Simulation summary

crystal  case  theory  remark  result
outward F diffusion at Mo(100)  the most weakly bound atom of an adsorbed layer of 10.1 F atoms/nm² (8 per cell), with the others left on the surface, from its most stable site up to 2.15 Å deep to that on the surface  r2SCAN+rVV10 on rescaled rev-vdW-DF2 geometries  not checked against measurements; a lower route may have been missed; the saddle leads to a state with another adatom moved  overall barrier (without zero-point energy) 0.01 eV
single-silanol-terminated (101) surface of α-cristobalite SiO2 with a hydroxyl density of 4.9 nm⁻²  etch step (*NH)Si(CH3)3 + HF(g) + H2O(g) → *NH2 + H2O(g) + SiF(CH3)3(g) (HF breaking the last Si-N back bond, with H2O as the proton's relay), 1.63 nm² cell  HSE06-D3(BJ)//r2SCAN+rVV10 with a ωB97M-V cluster correction  r2SCAN+rVV10 missed its lab check on barriers; a better way to the gas may need less  overall barrier (largest rise from any state to a later one, desorption included) 1.20 eV
carbon ingress at the (10-11) face of ruthenium  1.5 C atoms/nm², from its most stable site on the surface to that up to 2.15 Å deep  r2SCAN+rVV10 on rescaled rev-vdW-DF2 geometries  the same calculation in rev-vdW-DF2 missed its lab check  overall barrier (without zero-point energy) 1.76 eV
Si(100)-(2×1):H (one H per dimer atom)  reaction Si-H* + La(iPrCp)3 → Si-La(iPrCp)2* + iPrCpH (ligand exchange on a hydrogen-ended surface), 1.18 nm² cell  RPBE//r2SCAN+rVV10  not checked against measurements  overall barrier (largest rise from any state to a later one, desorption included) 2.28 eV
fluorinated α-Al2O3(0001), with 15.3 F per nm²  ligand transfer F* + CH3COCl → Cl* + CH3COF, which hands Cl to a top Al atom (originally bonded to 3 O and 3 F), 1.37 nm² cell  ωB97M-V//r2SCAN+rVV10  r2SCAN+rVV10 missed its lab check on barriers; a higher saddle may lie on the way; a surface atom is also pulled from its site; the product has a lower form; the products lie above the transition state; the saddle covers only part of the step  overall barrier (largest rise from any state to a later one, desorption included) 2.82 eV
HfF4(100)  ligand transfer F* + AlCl3 → Cl* + AlFCl2, which hands Cl to a top Hf atom (originally bonded to 6 F), 1.52 nm² cell  ωB97M-V//r2SCAN+rVV10  r2SCAN+rVV10 missed its lab check on barriers; a more strongly bound state lies off this path  overall barrier (largest rise from any state to a later one, desorption included) 1.99 eV
nitrogen ingress at the (111) face of platinum  the most weakly bound atom of an adsorbed layer of 10.6 N atoms/nm² (5 per cell), with the others left on the surface, from its most stable site on the surface to that up to 2.15 Å deep  RPBE on rescaled rev-vdW-DF2 geometries  not checked against measurements; metastable, as a structure with two adatoms bonded lies lower  overall barrier (without zero-point energy) 1.45 eV
inward diffusion of C at the ferromagnetic Co(0001) surface  2.1 C atoms/nm², from its most stable site up to 2.15 Å deep to that 2.15 to 4.3 Å deep  RPBE on rescaled rev-vdW-DF2 geometries  the same calculation in rev-vdW-DF2 missed its lab check; a lower route may have been missed  overall barrier (without zero-point energy) 1.70 eV